Crystal; Symmetry; Case; Functional; Remark; Result
Cu2MgSiSe2S2; C2; -; HSE; -; formation energy -0.77 eV per atom
hexagonal LuZn3N3; #194; -; r²SCAN; -; magnetic moment 0.00 μB per atom
cubic Cu12Nb3SbTe16; #217; -; HSEsol; -; magnetic moment 0.00 μB per atom
monoclinic CuZnZrTe3; #12; -; r2SCAN+rVV10; -; formation energy -0.54 eV per atom
SrTi2O5; Cmcm; V on Sr's site; the study of a defect in HSE06 (with r2SCAN's lattice and size correction); -; defect's deepest level by HSE06, from the nearer band edge 1.97 eV
hexagonal Sn6SiO8; #186; -; r²SCAN; no self-trapped carrier was found; electron self-trapping energy 0.00 eV
Ag2GaAlTe4; I-4; neutral Ag vacancy; r2SCAN+rVV10; -; change of the net moment by a vacancy 0.00 μB
trigonal Pd2Au7; #162; (0001) facet; r²SCAN; -; "adsorption energy of OH by r2SCAN 1.29 eV; adsorption energy of OOH by r2SCAN 4.61 eV; adsorption energy of OH less that of OOH by r2SCAN -3.328 eV"